{"compound": "silicon", "system": "at 1.5 GPa", "lab value": "Si (diamond, Fd-3m) at ambient pressure: electronic permittivity 11.7 (300 K), refractive index 3.44 (at 2500 nm)", "method": "LDA", "average ε_∞": 13.22, "static refractive index n(0) averaged over directions": 3.636, "refractive index difference n_e − n_o": 0.000}